Simulation summary

Compound  Case  Functional  Remark  Result
gaseous RuH2(CO)4  name: tetracarbonyldihydridoruthenium  ωB97X-D3(BJ)  -  zero point energy (ZPE) 1.348 eV
h-BN  O_N defect, at the measured lattice, charge 0, spin 1/2, about Cs symmetry, nucleus: O with 3 B at 1.44 to 1.61 Å, part of the defect, 1.61 Å from the atom with the most spin  HSE06  -  smallest-magnitude principal value of the ¹⁷O hyperfine tensor -72.2 MHz; intermediate-magnitude principal value of the ¹⁷O hyperfine tensor -72.4 MHz; oxygen-17 hyperfine interaction tensor eigenvalue farthest from zero -89.2 MHz; core-polarisation term of the isotropic ¹⁷O HFCC 2.52 MHz
amorphous In-Ga-Zn oxide (In:Ga:Zn = 1:1:2)  Zn atom (neighbours O at 1.89, 1.92 and 1.94 Å; H at 1.75 Å; nearest metal Ga at 2.92 Å; 1.75 Å from the defect) at an O vacancy holding one H (charge +1; as H on metal; the missing O was bonded to 2 In and 2 Zn; nearest metals Zn at 1.9 Å, In at 2.1 Å, In at 2.5 Å, Zn at 3.0 Å and Ga at 3.4 Å)  r2SCAN  not checked against measurements; a learned potential made the glass; without the cell's charged background, about 0.2 eV higher per unit of positive charge; with the core hole its sign may differ  initial-state zinc 1s core-electron binding energy minus its mean value in the film without defects 0.19 eV; initial-state Zn 1s core-level binding energy shift relative to the same atom in the defect-free structure 0.79 eV
bare amorphous InGaZnO4  etch step CF3I(g) → CF3 (on 1 O) + I (on 2 Zn) (CF3I breaking its C-I bond), 1.16 nm² cell  transition-state theory on HSE06-D3(BJ)//r²SCAN+rVV10  not checked against measurements; one patch of a glass that a learned potential made  log10(r/s⁻¹) for barrier crossing per vacant site from the gas at 1 Torr and 250 °C -6.8; log10(r/s⁻¹) for barrier crossing per vacant site from the gas at 1 Torr and 600 °C -3.4; log10 of the rate constant in s⁻¹ for passage from the adsorbed state through the TS at 25 °C -17.8; log10 of the rate constant in s⁻¹ for passage from the adsorbed state through the TS at 250 °C -4.7; log10 of the rate constant in s⁻¹ for passage from the adsorbed state through the TS at 600 °C 2.2